DFT results

crystal	symmetry	system	theory	remark	result
a-InGaZnO4 at a low density of 4.75 g/cm³	-	O atom (bonded to 2 Ga and 1 Zn; 1.61 Å from the defect) at an O vacancy holding two H (charge +2; as one H on metal and a hydroxyl; the missing O was bonded to 1 Ga and 2 Zn; nearest metals Ga at 1.8 Å, Zn at 2.5 Å, Zn at 2.8 Å, In at 3.1 Å and Ga at 3.7 Å)	DFT (r2SCAN)	not checked against measurements; a learned potential made the glass; without the cell's charged background, about 0.2 eV higher per unit of positive charge; with the core hole its sign may differ	O 1s binding energy shift without final-state effects, relative to the O average in the defect-free film 1.19 eV; O 1s binding energy shift in the initial-state approximation, relative to the same atom without the defect 0.72 eV
polar orthorhombic (Pca21) HfO2	-	(001) film at +1% biaxial strain, single domain, axis 1 the long one and 3 along the polarization as counted from fluorite	r²SCAN+rVV10	not checked against measurements	piezoelectric charge constant d33,f of a clamped film, perpendicular to the film plane -4.34 pm/V
dried amorphous SiO2, with strained, exposed Si and 1.4 free OH per nm²	-	reaction HfCp(NMe2)3 → Hf(C5H5)(NMe2)2* + NMe2* (opening one of the surface's Si-O bonds; HfCp(NMe2)3 = (cyclopentadienyl)tris(dimethylamido)hafnium), 1.45 nm² cell, gas at 10 Pa	transition-state theory on rev-vdW-DF2//r²SCAN+rVV10	this method missed its lab check on sticking probabilities; a lower path may exist; an unconfirmed saddle; one patch of a glass that a learned potential made; the slab has a lower form; with estimated vibrations	log10(k_−1/s⁻¹) for the reverse step at 250 °C -1.0; log10 of the reaction probability per impingement at T = 250 °C 0.0
H loss from cyclo[C(CC)CCHCCHCH]* to the surface, giving cyclo[C(CC)CCCCHCH]* + H*, on Ru(10-11)	-	-	rev-vdW-DF2	-	C–H distance in the transition state, breaking bond 1.63 Å; magnitude of the imaginary frequency at the transition state in the rigid-slab approximation 1005 cm-1; net Bader charge of the adsorbate at the transition state -1.62 e; ΔE_ZPE‡ for the forward reaction -0.18 eV
commensurately strained Al0.25Ga0.75N on (0001) GaN	-	Ga atom (bonded to 3 N at 1.93 to 1.94 Å; 2.0 Å from the defect's centre; 1.6 Å into the GaN from the interface at the N face (000-1) of GaN) at an N vacancy (charge +1; 0.9 Å into the GaN from the interface at the N face (000-1) of GaN) in a stack	PBEsol ΔSCF on HSE06 geometries	atoms' shifts narrowly missed their lab check; one small model of the interface; the alloy is an ordered stand-in	change in the same atom's Ga 2p binding energy on introducing the defect 0.45 eV; Ga 2p binding-energy shift excluding final-state screening, vs. the same atom with no defect 0.86 eV; screening part of the defect-induced Ga 2p core-level shift (same atom, with vs. without the defect) -0.41 eV
α-Al2O3	R-3c	Co on Al's site, neutral, 1e20 defects/cm³	HSE06 (partly with r²SCAN force constants) + T-matrix and Boltzmann transport	the same calculation in r2SCAN missed its lab check	mean phonon-defect scattering rate τ⁻¹ at 2 THz from the force-constant perturbation V_K alone 0.052 ns⁻¹; mean phonon-defect scattering rate τ⁻¹ at 3 THz from the force-constant perturbation V_K alone 0.28 ns⁻¹; mean phonon-defect scattering rate τ⁻¹ at 4 THz from the force-constant perturbation V_K alone 0.89 ns⁻¹; mean phonon-defect scattering rate τ⁻¹ at 6 THz from the force-constant perturbation V_K alone 4.7 ns⁻¹; mean phonon-defect scattering rate τ⁻¹ at 8 THz from the force-constant perturbation V_K alone 15 ns⁻¹; mean phonon-defect scattering rate τ⁻¹ at 12 THz from the force-constant perturbation V_K alone 35 ns⁻¹
Si(001) 2×1 surface without co-adsorbates	-	reaction SiHCl* → SiCl* + H* (decomposition of an adsorbed fragment; the group's H moves to a surface Si atom that is bonded to its site) bridging neighbouring atoms of two dimers in one row (Si and Si), 2.36 nm² cell	RPBE//r²SCAN+rVV10	r2SCAN+rVV10 missed its lab check on barriers; a spin crossing wasn't calculated; a state with two lone dangling bonds may have a lower, spin-polarized form	activation barrier 0.52 eV